Simulation summary

Within GGA-PBEsol, Au2 Hf1 Se5 Sr2 in C2/m is found to have an average nearest-neighbor distance at the 4-coordinate Au site of 2.579 angstrom.
Within GGA-PBEsol, Au2 Cd1 Se2 Si1 Te2 in C2 is found to have an average nearest-neighbor distance at the 4-coordinate Au site of 2.689 angstrom.
Within r²SCAN, Al2 Au2 S1 Se3 in C2 is found to have an average nearest-neighbor distance at the 4-coordinate Au site of 2.700 angstrom.
Within r²SCAN, Au2 S3 Si1 in Cc is found to have an average nearest-neighbor distance at the 4-coordinate Au site of 2.682 angstrom.
Within GGA-PBEsol, Au2ZnSiSe2S2 in C2 (on the lattice of Ag2ZnSiSe2S2) (remark: doubtful) is found to have an average nearest-neighbor distance at the 4-coordinate Au site of 2.598 angstrom.